DFT (r2SCAN) gives the (001) facet of RuZnO4 [P2/c, No. 13] (slab thickness = 10.0 Å) a work function of 6.2 eV.
vdW-DF3-opt2 predicts that a neutral Zn(Bi) center in Pd6ZnBi [P4/mmm, No. 123] (32-atom host supercell) has a density of states within about 0.4 eV of the Fermi level of 0.784 states/eV per atom.